Simulation summary

A surface Si atom (bonded to 2 O and C; 1.8 Å below the adsorbate-free surface's top heavy atom) beside reacted atomic H (turned into CH4 (with CH3 from the slab, with no bond to the surface)) on amorphous SiO2 with 4.1 Si-CH3 groups/nm² (adsorption density 0.69 nm⁻²) was studied in r2SCAN on r2SCAN+rVV10 geometries (remark: one small patch, and a learned potential made the glass; other products may be lower), where its Bader charge of Si (ground state) equals 2.31 e, its Bader charge of Si (with the core hole, counting its charge) equals 2.24 e, its local spin moment of Si (ground state) equals 0.29 μB and its local spin moment of Si (with the core hole) equals 0.35 μB.

Within r2SCAN ΔSCF, Au replacing Zn (AuZn) in B4 zinc monoxide (charge -1, atom: O with 3 Zn at 1.92 to 2.00 Å and 1 Au at 2.06 Å, 2.1 Å from the defect) (remark: such values missed their lab check) is found to have a core-level O 1s binding-energy shift (relative to the perfect crystal) of -0.47 eV, an initial-state part of the O 1s shift (relative to the perfect crystal) of -0.21 eV and a final-state (screening) part of the O 1s shift (relative to the perfect crystal) of -0.26 eV.

Within harmonic transition-state theory on rev-vdW-DF2, the reaction Hf(CH3NCH2)(N(CH3)2)* → Hf(N(CH3)2)* + CH3NCH2* on Si-terminated HfSi(210) (axes b < c < a) (remark: this method missed its lab check on barriers) is found to have a log10 of the forward rate constant in s⁻¹ (200 °C) of -3.5, a log10 of the forward rate constant in s⁻¹ (300 °C) of -0.4, a log10 of the forward rate constant in s⁻¹ (400 °C) of 1.8 and a log10 of the backward rate constant in s⁻¹ (300 °C, per site at unit coverages) of 10.5.

Within HSE06, wurtzite AlN with Mg on 2.08% of the cation sites and O on 2.08% of the anion sites (stress-free, one quasi-random Al47MgN47O cell) is found to have a static permittivity perpendicular to c (at fixed strain) of 7.70 and a static permittivity along c (at fixed strain) of 9.18.

Within r2SCAN+rVV10, a vacuum-separated HfO2 (001) slab containing 6 cation planes and constructed from the non-centrosymmetric orthorhombic structure (space group Pca2_1) (polarization along c, 1×2 surface cell, positive and negative polar surfaces bearing 2 OH⁻ and 2 H⁺ respectively, Be-doped (1 on Hf sites, with 1 O vacancy, per 52 Å² cell), dopants in the surface cation layer on the positive side) (remark: not checked against measurements; includes a lasting rearrangement of the host) is found to have a mean effective coordination number of Be of 3.0, a mean bond length of Be of 1.574 Å, a mean Bader charge of Be of 1.73 e, a shortest distance from Be to O vacancy of 2.53 Å and a mean change in the bond vectors far from the dopants of 0.01 Å.

aqueous [Ru(CH3S)(H2O)5]²⁺ (octahedral, doublet, ligand bound by 1 thiol S; ligand, in any protonation state: methanethiolate) was studied in B3LYP-D4/C-PCM with no outer waters, where its O-H bond length of the most positive H equals 0.973 Å, its zero-point energy equals 438.7 kJ/mol and its coordination number of Ru equals 6.

Within r2SCAN+rVV10, a vacuum-separated ZrO2 (110) slab containing 8 cation planes and constructed from the non-centrosymmetric orthorhombic structure (space group Pca2_1) (polar axis along c, 3 O replaced by NH on each surface per 37 Å² cell) (remark: not checked against measurements; sensitive to the arrangement of H) is found to have a mean cation Bader charge in cation layer 7 (counted from the face with the higher vacuum level) of 2.60 e and a mean cation Bader charge in cation layer 8 (counted from the face with the higher vacuum level) of 2.53 e.

Within rev-vdW-DF2, CF2 on unpassivated, bare Ni(111) (adsorbed without dissociation, 1.20/nm²) is found to have a shortest bond from adsorbate C to surface Ni of 1.91 Å.